DFT results

Calculations on Ge3C (P-4m2) with PBE (remark: without LO-TO splitting) yield a highest phonon wavenumber at q = 0 (without LO–TO splitting) of 540 cm^-1.

Calculations on ZrGeSi₂S₈ (I4̄) with MACE-MPA-0 (machine-learned potential) (remark: without LO-TO splitting) yield a highest phonon wavenumber at q = 0 (without LO–TO splitting) of 392 cm^-1.